First-principles data

| Compound | Symmetry | Case | Theory | Result |
|---|---|---|---|---|
| BeInAlTe2Se2 | C2 | - | MACE-MPA-0 (machine-learned potential) | formation energy from the elements -0.56 eV per atom |
| monoclinic Sr$_{2}$Pd$_{2}$Au$_{2}$SiGe$_{3}$ | C2, #5 | - | PET-OMat-S (machine-learned potential) | arithmetic mean of the Voigt and Reuss shear moduli 28.59 GPa; Young's modulus E in the Hill approximation 75.75 GPa; highest Gamma-point phonon wavenumber of the calculated cell 279.6 cm⁻¹; SrPdAuSi$_{2}$–SrPdAuGe$_{2}$ mixing energy (I$\bar{4}$m2 endmembers as reference) -1.297 meV atom⁻¹; Poisson's ratio from the Hill-averaged bulk and shear moduli 0.325; polycrystalline longitudinal elastic wave velocity v$_{l}$ 3.662 km s⁻¹ |
| rhombohedral Zn$_{3}$In$_{2}$O$_{6}$ | R3m, #160 | under biaxial strain of +1.5% in the (0001) plane | DFT (LDA) | strain energy per atom 5.070 meV atom⁻¹; half-trace of the in-plane stress tensor (compression negative) 4.222 GPa |
| trigonal BeZn$_{2}$Se$_{3}$ | P3m1, #156 | under 1 GPa | DFT-PBEsol | static relative permittivity 9.3 |